Calculated properties

Task: estimate the r²SCAN result for D022 VAl3 (I4/mmm).
Answer: atomic volume 14.4 Å3/atom

Q: What does r2SCAN+rVV10 give for BN (0001) (P63/mmc) grown on NiCl2 (0001) (R-3m)?
A: The work of separation W_sep is 0.294 J/m2, the shortest interatomic distance across the interface is 3.33 Å and the dipole-induced potential shift at the interface is -0.0252 eV.

Task: estimate the HSE06 + spin-orbit coupling result for a ZnSe/Zn0.9375Mg0.0625S0.8125Se0.1875 heterostructure, strained to GaAs (110).
Answer: conduction band discontinuity ΔEc (positive if higher in Zn0.9375Mg0.0625S0.8125Se0.1875) -0.0908 eV, valence band discontinuity ΔEv (positive if higher in ZnSe) 0.407 eV, theoretical energy gap of ZnSe 2.32 eV and theoretical energy gap of Zn0.9375Mg0.0625S0.8125Se0.1875 2.63 eV

Q: What does r2SCAN+rVV10 give for Pd7Se2 (10-1) (P21/c) grown on WO3 (001) (P4/nmm)?
A: The shortest interatomic distance across the interface is 2.21 Å and the dipole-induced potential shift at the interface is -1.59 eV.